Computed values

3C-SiC (space group F-43m), Cr on C's site, charge +2, 2 unpaired electrons, Cr relaxed off the site, like an interstitial beside a vacancy, no free-carrier scattering, 1e20 defects/cm³ / HSE06 (partly with r2SCAN force constants) + T-matrix and Boltzmann transport (remark: the same calculation in r2SCAN missed its lab check on dopants that give free carriers; leaves out scattering by the defect's spin or reorientation; from a small supercell, whose images affect the defect strongly; the force constants are rough) / average defect scattering rate of 2 THz phonons from mass contrast alone: 0.15 ns⁻¹ / average defect scattering rate of 3 THz phonons from mass contrast alone: 0.88 ns⁻¹ / average defect scattering rate of 4 THz phonons from mass contrast alone: 3.6 ns⁻¹ / average defect scattering rate of 6 THz phonons from mass contrast alone: 44 ns⁻¹ / average defect scattering rate of 8 THz phonons from mass contrast alone: 110 ns⁻¹ / average defect scattering rate of 12 THz phonons from mass contrast alone: 41 ns⁻¹
α-cristobalite SiO2(101) slab with single (Q3) silanols at a coverage of 4.9 nm⁻², O atom (in H2IO3Si; bonded to 2 O) of the adsorbed product of the step O-SiH2I* + O3 → O-SiHI(OOOH)* (earlier: SiH2I2 binds at O-H and loses I as HI), adsorbed at an areal density of 0.61/nm² / HSE06 ΔSCF on r2SCAN+rVV10 geometries (remark: not checked against measurements; the product may have lower forms; less sure, as electrons probably drifted into a level that the hole pulls down) / ΔBE O 1s (ref. O bonded to 2 O in gas-phase O3): -6.19 eV
amorphous indium-zinc oxide (1:5 In:Zn), Zn atom (bonded to 4 O; to 5 O without the defect; 3.67 Å from the defect) at interstitial H (charge -1; as H on metal; nearest metals Zn at 1.6 Å, Zn at 1.6 Å, Zn at 2.6 Å, Zn at 2.7 Å and Zn at 2.9 Å) / r²SCAN (remark: not checked against measurements; a learned potential made the glass; the structure isn't a minimum in HSE06; usually not the lowest form at this charge; includes a lasting rearrangement of the glass; without the cell's charged background, about 0.2 eV higher per unit of positive charge; with the core hole its sign may differ) / Zn 1s binding energy shift without final-state effects, relative to the Zn average in the defect-free film: -0.38 eV / change in the atom's initial-state Zn 1s binding energy on introducing the defect: 0.20 eV
bare anatase TiO2(001), etch step *TiCl + HCl(g) → *TiCl-Cl + H (on 1 O) (HCl splitting its H-Cl bond; once the site has reacted with 1 HCl), 1.28 nm² cell / r2SCAN+rVV10 (remark: not checked against measurements; a barrierless path may exist; a higher saddle may lie on the way; the saddle covers only a later part of the step; the surface is metastable, as it has a lower form) / activation energy from the adsorbed state: 0.37 eV / relative energy of the transition state, with the separated reactants as zero: -0.01 eV / overall barrier (largest rise from any state to a later one): 0.37 eV
initially bare Au(100), after adsorbing 8.9 S per nm², 1.34 nm² cell / r2SCAN+rVV10 (remark: a rebuilt layer, which a real surface needn't reach) / mean Bader charge before the modification, lifted surface Au bonded to 2 S of the added atoms: -0.05 e / mean Bader charge after the modification, lifted surface Au bonded to 2 S of the added atoms: 0.19 e / mean Au–Au back-bond length before modification (intact bonds, lifted surface Au bonded to 2 added S): 2.899 Å / bond length d_avg after modification (unbroken backbonds to Au neighbors, lifted surface Au coordinated to 2 added S): 2.900 Å
monoclinic HfO2 (space group P21/c, no. 14), carbon–tungsten defect pair (CO–WHf), +1 charge state, spin-1/2, at the O site with 4 Hf neighbors at an average distance of 2.20 Å, near-C1 symmetry / r2SCAN on HSE06 geometries (remark: this charge is never the stable one) / total spin population on the C atoms: 0.66 electrons / total spin population on the Hf atoms: 0.08 electrons / total spin population on the O atoms: 0.27 electrons / total spin population on the W atoms: -0.01 electrons
transition state of the gas-phase reaction Al(CH3CH(CH3)O)(CH3)2 + Si(OH)3(Si(OH)3) → Al(CH3CH(CH3)O)(Si(OH)3)(CH3) + Si(OH)3(CH3), singlet path, step 1 of 2; second reactant: a molecular model of an oxygen vacancy, which is an Si-Si bond; surface modeled: silica / ωB97X-D3(BJ) (remark: another of the model's groups binds in the highest saddle, which may lie too low) / magnitude of ν_imag: 175 1/cm / d(Al–O) of the shorter extra bond linking the two reactants: 1.92 Å / Mayer BO (Al-O, shorter additional reactant–reactant bond): 0.59 / Al···O separation in the longer of the additional bonds joining the reactants: 1.99 Å / Al-O Mayer bond index for the longer of the additional bonds between the reactant fragments: 0.54 / overall charge on the first reactant's atoms by Hirshfeld (stockholder) partitioning: -0.16 e
La2Si2O7 with an amorphous structure, reaction Si-O + H2 → Si-H + H-O of one molecule with one Si-O bond, for a representative 1.61 Å bond between the Si under attack (bound to 4 O) and the leaving-group O (bound to 1 Si and 2 La, at 95° and 139° to the bond) / transition-state theory on r2SCAN+rVV10 (remark: not checked against measurements; a learned potential made the glass; other bonds change too; includes the molecule's move from another atom, where it may react more easily; the attacked bond doesn't fully break; no tunnelling or back reaction) / pre-exponential factor including the ZPE term at 25 °C (log10 of the value in s⁻¹): 13.2 / pre-exponential factor including the ZPE term at 400 °C (log10 of the value in s⁻¹): 12.8 / pre-exponential factor including the ZPE term at 900 °C (log10 of the value in s⁻¹): 12.7
clean bixbyite In2O3(111) surface, intact adsorbed MeOH, adsorbed at an areal density of 0.56/nm² / r2SCAN on r2SCAN+rVV10 geometries / E_vac(with adsorbate) − E_vac(without adsorbate): -0.32 eV
the reaction Mo((CH3)3CN)2(N(CH3)2)2* → Mo((CH3)3CN)2(CH3NCH2)(N(CH3)2)* + H* on Si-terminated tetragonal MoSi2(112) precovered with 19.4 Mo per nm², 1.65 nm² cell / harmonic transition-state theory on RPBE//rev-vdW-DF2 (remark: an adsorbed state may be short-lived; only an estimate, as no saddle converged; may be too fast, as any rise to the separated fragments isn't counted) / log₁₀ of the forward rate constant k_f (s⁻¹) at 200 °C: 10.2 / log₁₀ of the forward rate constant k_f (s⁻¹) at 300 °C: 10.7 / log₁₀ of the forward rate constant k_f (s⁻¹) at 400 °C: 11.1
W on In's site near the interface of amorphous HfO2 on amorphous In3GaZn2O8, 0.7 Å into the amorphous In3GaZn2O8 from interface 2, at a site bonded to 6 O / HISS (remark: one site in one model; includes a wider rearrangement of the stack; not converged with the cell's size) / effective correlation energy U_eff at charge state +2: -0.86 eV
a C dangling bond (backed by three Si) near the interface of SiO2 on the polar faces of 4H-SiC, 0.8 Å into the 4H-SiC from interface 2, the C face, (000-1), of 4H-SiC against SiO2, total charge +1, reaction: C-H → bare C + H in a nearby bond / HSE (remark: one path at one site in one model; the products have a lower arrangement; this method missed its lab check) / reverse barrier: 0.64 eV
NH-precovered Ir(211) (9.1 NH per nm²) with adsorbed NH3, slab cell with a surface area of 1.09 nm² / rev-vdW-DF2 / minimum bond length from adsorbed-species nitrogen to surface iridium: 2.13 Å / longest N-H bond length in the adsorbate: 1.07 Å
amorphous indium-gallium oxide (1:2 In:Ga), In atom (bonded to 6 O; 3.75 Å from the defect) at an O vacancy (charge +2; the missing O was bonded to 2 In and 1 Ga; nearest metals Ga at 2.2 Å, In at 2.5 Å, Ga at 2.5 Å, In at 2.9 Å and In at 3.5 Å) / r²SCAN (remark: not checked against measurements; a learned potential made the glass; without the cell's charged background, about 0.2 eV higher per unit of positive charge; with the core hole its sign may differ) / In 1s binding energy shift without final-state effects, relative to the In average in the defect-free film: 0.05 eV / change in the atom's initial-state In 1s binding energy on introducing the defect: 0.05 eV
an adlayer of CN on Al/Ru-terminated RuAl(110), 1.01 nm² cell / optB88-vdW//rev-vdW-DF2 (remark: not checked against measurements) / E_f/adsorbate (mean) at 1.0 per nm², gas references CH4, NH3 and H2: 1.71 eV / E_f/adsorbate (mean) at 3.0 per nm², gas references CH4, NH3 and H2: 1.74 eV / E_f/adsorbate (mean) at 3.9 per nm², gas references CH4, NH3 and H2: 1.73 eV / E_f/adsorbate (mean) at 5.9 per nm², gas references CH4, NH3 and H2: 1.82 eV / E_f/adsorbate (mean) at 7.9 per nm², gas references CH4, NH3 and H2: 1.89 eV / E_f/adsorbate (mean) at 9.9 per nm², gas references CH4, NH3 and H2: 2.29 eV
(EtCp)Rh(COD)/H2O thermal ALD process for Rh on Rh(211), doses: 10 Pa for 2 s then 100 Pa for 10 s, with 5 s purges, cod: 1,5-cyclooctadiene / a mean-field microkinetic model on optB88-vdW//rev-vdW-DF2 (worse than guessing on published processes) (remark: this model missed its lab check; every site acts as a step edge in the model; the precursor already loosens a ligand as it lands; the model has no sink for the precursor's carbon, so any that stays limits growth; no growth of Rh, with solid C favoured; that may be false, as this functional puts deposition too far uphill) / net growth per cycle of rhodium at a deposition temperature of 100 °C: 0.00 atoms/nm² / net growth per cycle of rhodium at a deposition temperature of 200 °C: 0.00 atoms/nm²
amorphous In-Ga-Zn oxide (In:Ga:Zn = 4:2:3), O atom (bonded to 2 In and 1 Zn; 2.38 Å from the defect) at an O vacancy with one H 3.5 Å away (charge -1; as H on metal; the missing O was bonded to 3 In and 1 Zn; the metals nearest to the vacant site are In at 1.9 Å, In at 2.2 Å, In at 2.2 Å, In at 2.4 Å and Zn at 2.9 Å) / LAK on r2SCAN geometries (remark: such values missed their lab check; a learned potential made the glass; it may ionize in a larger cell; metals trap two of the electrons, and in HSE06 such forms are almost never as stable as charge +1) / ¹⁷O quadrupole coupling C_Q (eQV_zz/h): 4.72 MHz
amorphous gallium-zinc oxide (2:1 Ga:Zn), Ga atom (bonded to 4 O and 1 H; to 4 O without the defect; 1.76 Å from the defect) at an O vacancy with one H 2.8 Å away (charge -1; as H on metal; the missing O was bonded to 2 Ga and 1 Zn; the metals nearest to the vacant site are Ga at 1.5 Å, Ga at 1.5 Å, Zn at 2.6 Å, Ga at 3.5 Å and Zn at 3.5 Å) / HSE06 on r2SCAN geometries (remark: such values missed their lab check; a learned potential made the glass; metals trap two of the electrons) / ⁷¹Ga C_Q: 17.8 MHz
amorphous Ga-Zn oxide (Ga:Zn = 5:1), O atom (bonded to 3 Ga; 3.91 Å from the defect) at interstitial H (charge -1; as H on metal; nearest metals Ga at 1.7 Å, Zn at 1.7 Å, Ga at 3.0 Å, Ga at 3.1 Å and Ga at 3.2 Å) / LAK on r2SCAN geometries (remark: such values missed their lab check; a learned potential made the glass; usually not the lowest form at this charge; includes a lasting rearrangement of the glass) / ¹⁷O quadrupole coupling C_Q (eQV_zz/h): 4.47 MHz
amorphous In-Ga-Zn oxide (In:Ga:Zn = 1:2:1), O atom (bonded to 1 In and 2 Ga; 3.83 Å from the defect) at an O vacancy (charge +2; the missing O was bonded to 2 Ga and 1 Zn; nearest metals Ga at 1.9 Å, Zn at 2.3 Å, Ga at 2.6 Å, Zn at 3.2 Å and Zn at 3.2 Å) / r²SCAN (remark: not checked against measurements; a learned potential made the glass; without the cell's charged background, about 0.2 eV higher per unit of positive charge; with the core hole its sign may differ) / O 1s binding energy shift without final-state effects, relative to the O average in the defect-free film: 0.17 eV / change in the atom's initial-state O 1s binding energy on introducing the defect: -0.28 eV
product complex of the gas-phase ligand exchange WH2Cp2 + BCl3 → WHCp2Cl + BHCl2, multiplicity: singlet / ωB97X-D3(BJ) / ΔS(298 K, 1 bar) relative to separated reactants: -161.0 J/(mol K) / overall charge on the first reactant's atoms by Hirshfeld (stockholder) partitioning: 0.34 e
gaseous Mo(CH3CH2O)Cl3 / ωB97M-V//ωB97X-D3(BJ) / multiplicity of the most stable spin state: 3
Si dangling bond back-bonded to three O atoms near the interface of SiO2 on Si0.75Ge0.25(001) strained to Si, 3.6 Å into the amorphous SiO2 from interface 2, total charge 0, reaction: Si-H + H2S → Si-SH + H2 / r²SCAN (remark: one path at one site in one model; the products have a lower arrangement; not checked against measurements) / ΔE of the final state (reference: passivated site alone at q = 0 and free H2S): -0.17 eV
amorphous gallium-zinc oxide (1:1 Ga:Zn), O atom (neighbours Ga at 1.86 Å (which has 4 O), Ga at 1.88 Å (4 O), Ga at 1.99 Å (5 O)), quenched structure 6, no defects, broadening of 1 eV, energy axis shifted so the ZnO peak matches experiment / r2SCAN with half a core hole (remark: not checked against measurements; a learned potential made the glass) / σ_abs at the only O K-edge peak: 1.51 Mb